With HISS, we obtain for a neutral Zn-on-Ag antisite (site 2 of 4) in Ag9Zn2Al in P4/mmm (24-atom cell) a density of electronic states g(E) within roughly 0.4 eV on either side of the Fermi level of 0.261 states/eV per atom.
Calculations on InZr₂(001) in #12 (film 13.8 angstroms in thickness) with SOGGA (remark: doubtful: it includes the strain energy of another functional's geometry) yield a surface energy per unit area of 1.7 J/m².
With HSE, we obtain for neutral Pt on the Au site (PtAu) (site 2 of 2) in ZnAu₂Pt in #119 (simulation box of 32 atoms) a density of electronic states g(E) within roughly 0.4 eV on either side of the Fermi level of 0.215 states/eV per atom.
Calculations on Au₂InSb(112̄0) in #166 (film 4.2 angstroms in thickness) with HSE yield a calculated E_gap of 0.0 eV.
Calculations on the (11-20) surface of ScNi2Sb in P63/mmc (10.5 Å film) with r²SCAN yield a surface energy per unit area of 1.5 J/m².
With r²SCAN, we obtain for Cu-site Co (CoCu) in TaCr₃Cu₂S₈ in #10 (1 out of 4) (remark: not the ground state) a density of electronic states g(E) within roughly 0.4 eV on either side of the Fermi level of 0.165 states/eV per atom, a spin polarization near the Fermi level of -24.12 %, a total spin moment m_s of the cell of 19.99 μB and a maximum spin magnetic moment on a single atom of 2.874 μB.
With r²SCAN+rVV10, we obtain for a sheet of VSe₂ in #160 (thickness of 3 layers) a net spin moment of 0.3 μB per atom.
Calculations on Zn substituting for Cu (8-fold site) in CuFeSb in R3m (1 in 8) with optB88-vdW yield a density of electronic states g(E) within roughly 0.4 eV on either side of the Fermi level of 0.616 states/eV per atom, a spin polarization near the Fermi level of -17.35 %, a total spin moment m_s of the cell of 17.53 μB and a maximum spin magnetic moment on a single atom of 2.611 μB.
Calculations on Sr₃AsSb in #59 with r²SCAN yield a bulk modulus B_0 of 35 GPa.
With PET-MAD-S 1.6 (machine-learned potential), we obtain for PdIr₂Y₄(0001) in #166 (film 15.6 angstroms in thickness) a surface energy per unit area of 0.9 J/m².
With HISS, we obtain for ZnRu₄Ti₅ in #123 a density of electronic states g(E) within roughly 0.4 eV on either side of the Fermi level of 0.187 states/eV per atom.
With LDA, we obtain for a (110) film of SnPtSc (slab thickness of about 9 Å) a density of electronic states g(E) within roughly 0.2 eV on either side of the Fermi level of 0.769 states/eV per atom.
With PET-OMat-S (machine-learned potential), we obtain for AgCuAu₂S₈ in #3 a mean atomic volume of 21 A^3/atom.
Calculations on AgS₂(001) in #205 (film 9.2 angstroms in thickness) with GGA-PBEsol yield a surface energy per unit area of 0.3 J/m².
With r²SCAN+rVV10, we obtain for Pb substituting for Li (site 1 of 2) in Li2ZnGeSe4 in Pc (1 in 8) a substitution energy of 2.8 eV.
With GGA-PBEsol, we obtain for NaGeSb(101̄0) in #186 (film 13.9 angstroms in thickness) a surface energy per unit area of 0.6 J/m².